Computed values

OH-terminated m-ZrO2(-111) (4.5 bridging OH nm⁻²), surface Zr atom (bonded to 6 O, and to O of the adsorbate; 1.7 Å below the adsorbate-free surface's top heavy atom) beside intact adsorbed EtOH, coverage 0.75 per nm² / PBEsol ΔSCF on r2SCAN+rVV10 geometries (remark: its lab check passed, but had no case like this; its calibration, in a metal, may not carry over; a bond of the surface opens; less sure for a transition metal in a compound) / core-level Zr 3d5/2 binding energy (from the vacuum level of the adsorbate-free surface, calibrated to one measured line) 185.82 eV